First-principles data

Calculations on an O atom (bonded to 3 In and 1 Ga; 2.61 Å from the defect) at interstitial H (charge -1; as H on metal; nearest metals Ga at 1.5 Å, In at 2.3 Å, In at 2.9 Å, In at 3.1 Å and In at 3.3 Å) in amorphous 2:1:1 indium-gallium-zinc oxide with r2SCAN (remark: such values missed their lab check; a learned potential made the glass; usually not the lowest form at this charge; includes a lasting rearrangement of the glass) yield a ¹⁷O quadrupole coupling constant (C_Q) of -2.58 MHz and an EFG asymmetry parameter η of 0.55.
Calculations on an N atom (bonded to 2 C and Si) of intact adsorbed SiH3(NiPr2) on Ru(0001)-p(2×2)-O (θ = 1/4, hcp sites) (adsorbed at a surface density of 0.99 × 10¹⁴ per cm²) with RPBE ΔSCF on r2SCAN+rVV10 geometries (remark: its lab check passed, but had no case like this; at best metastable, as a reacted form is lower; the hole is probably overscreened in this small cell) yield a N 1s core-level binding energy relative to EF (calibrated against one experimental peak) of 398.09 eV.